DFT results

crystal	symmetry	case	method	result
C3H6CrN2O6	#11	-2.25% biaxial strain in the (001) plane	r2SCAN+rVV10	lattice constant a 7.316 Å; lattice constant b 6.206 Å; lattice constant c 8.148 Å; density 2.088 g/cm³; mean distance to the nearest neighbour 1.194 Å; shortest distance from Cr to its first shell of neighbours 1.562 Å
CrNi6Sb (chromium nickel antimonide)	#123	+1.6% uniaxial strain along [110]	PBEsol	lattice constant a 3.627 Å; lattice constant c 7.080 Å; density 9.377 g/cm³; mean distance to the nearest neighbour 2.480 Å; shortest distance from Sb to its first shell of neighbours 2.543 Å; longest distance from Sb to its first shell of neighbours 2.612 Å